When MgSnN<sub>2</sub> (magnesium tin nitride) (space group #160) (ε<sub>biax</sub> = +3% in the (11-20) plane, all other strains zero) is calculated with PET-MAD-S 1.6 (machine-learned potential) (remark: without LO-TO splitting), the highest phonon wavenumber at q = 0 (without LO–TO splitting) is 661 cm^-1.